According to DFT (r2SCAN), an iron-for-lanthanum substitution (FeLa) in hexagonal lanthanum oxide [P-3m1, #164] (lowest-energy configuration for each charge state) (remark: not checked against measurements) has a transition level above valence band (+2/+1) of 0.05 eV, a pressure coefficient of the transition level's height above the valence band (+2/+1) of -8 meV/GPa and a pressure coefficient of the transition level's depth below the conduction band (+2/+1) of 10 meV/GPa. According to r2SCAN+rVV10, Pt adatom on free-standing monolayer 2H-WSe2 (remark: such values missed their lab check) has a transition level above valence band (0/-1) of 1.87 eV, a transition level below conduction band (0/-1) of -0.16 eV and a transition level relative to the vacuum level (0/-1) of -3.48 eV.